DFT results

| formula | symmetry | system | theory | result | experimental value |
|---|---|---|---|---|---|
| orthorhombic Al2RuZr | Cmcm | - | DFT-r2SCAN | density 6.027 g/cm³; mean distance to the nearest neighbour 2.559 Å; lattice constant a 4.207 Å; lattice constant b 9.596 Å; lattice constant c 6.722 Å; mean distance from the Ru site to its 9 nearest neighbours 2.661 Å | - |
| Ni6FeSb | Cmmm | - | DFT-r2SCAN | density 9.354 g/cm³; mean distance to the nearest neighbour 2.501 Å; lattice constant a 5.119 Å; lattice constant b 7.113 Å; lattice constant c 5.166 Å; mean distance from the Fe site to its 12 nearest neighbours 2.533 Å | - |
| hexagonal LaSr2Si6 | P6/mmm | - | DFT-PBEsol | density 4.111 g/cm³; mean distance to the nearest neighbour 2.661 Å; lattice constant a 7.154 Å; lattice constant c 4.399 Å; mean distance from the Sr site to its 12 nearest neighbours 3.250 Å | - |
| orthorhombic SnRb2BrI3 | Immm | - | DFT-r2SCAN | density 3.765 g/cm³; mean distance to the nearest neighbour 3.206 Å; lattice constant a 5.774 Å; lattice constant b 6.118 Å; lattice constant c 18.73 Å; mean distance from the Rb site to its 9 nearest neighbours 4.038 Å | - |
| Pd2PtAu | P4/mmm | - | DFT-PBEsol | density 16.48 g/cm³; mean distance to the nearest neighbour 2.756 Å; lattice constant a 2.783 Å; lattice constant c 7.869 Å; mean distance from the Pt site to its 12 nearest neighbours 2.759 Å | - |
| monoclinic As2OSe2 | C2/m | - | r²SCAN+D3(BJ) | density 4.945 g/cm³; mean distance to the nearest neighbour 2.169 Å; lattice constant a 14.07 Å; lattice constant b 3.541 Å; lattice constant c 8.993 Å; β of the conventional cell 104.0 ° | - |
| hexagonal SnInTi4C2 | P-6m2 | - | DFT-r2SCAN | density 6.237 g/cm³; mean distance to the nearest neighbour 2.343 Å; lattice constant a 3.149 Å; lattice constant c 13.93 Å; mean distance from the Sn site to its 12 nearest neighbours 3.053 Å | - |
| tetragonal NiCuAg2Hf8 | I4/mmm | - | DFT-r2SCAN | density 12.68 g/cm³; mean distance to the nearest neighbour 2.902 Å; lattice constant a 4.480 Å; lattice constant c 23.04 Å; mean distance from Cu to its 12 nearest neighbours 2.925 Å; mean distance from Ni to its 12 nearest neighbours 2.925 Å | - |
| LiF | Fm-3m | +0.8% biaxial strain in the (110) plane | DFT-PBEsol | density 2.653 g/cm³; mean distance to the nearest neighbour 2.006 Å; shortest distance from Li to its first shell of neighbours 2.006 Å; longest distance from Li to its first shell of neighbours 2.017 Å; strain normal to the (110) plane -0.372 % | unstrained LiF (Fm-3m): density 2.64 g/cm³ (single crystal, 295.4 K) |
| orthorhombic ZrGeSiN4 | Imma | - | DFT-r2SCAN | density 5.489 g/cm³; mean distance to the nearest neighbour 1.886 Å; lattice constant a 5.950 Å; lattice constant b 5.970 Å; lattice constant c 8.449 Å; mean distance from the Zr site to its 6 nearest neighbours 2.155 Å | - |
| Mg2VTaN4 | P2/m | - | DFT-r2SCAN | density 6.978 g/cm³; mean distance to the nearest neighbour 2.126 Å; lattice constant a 5.237 Å; lattice constant b 3.031 Å; lattice constant c 5.350 Å; β of the conventional cell 109.5 ° | - |
| tetragonal ordered Y2Mg0.5Zn0.5 | P4/mmm | - | DFT-r2SCAN | density 4.385 g/cm³; mean distance to the nearest neighbour 3.183 Å; lattice constant a 3.643 Å; lattice constant c 12.71 Å; mean distance from the Mg site to its 8 nearest neighbours 3.273 Å | - |